Calculated properties

With PBEsol on r2SCAN geometries, we obtain for bismuth diffusion via vacancies in molybdenum phosphide (MoP) in P-6m2 (on the Mo sublattice, in a pair with one Mo vacancy) (remark: the same calculation in r2SCAN missed its lab check; a structure wasn't relaxed in its final electronic state; a saddle isn't fully relaxed; an upper bound) an activation energy of diffusion at a fixed vacancy concentration of 3.65 eV.